Calculated properties

With r2SCAN molecular dynamics, we obtain for the recoil ejection of TiO4 from the surface of surface obtained by adding 8.4 O atoms per nm² to the bare (100) face of TiN (one trajectory at a recoil energy of 29.64 eV, collective outward-normal kick to TiO4 including bridging ligands, 1 Ti-N and 4 O-Ti surface bonds, Ti 0.25 Å below the highest atom, 0.71 nm² cell, 0 K) a TiO4 kinetic energy perpendicular to the surface at 114.72 fs of 1.00 eV.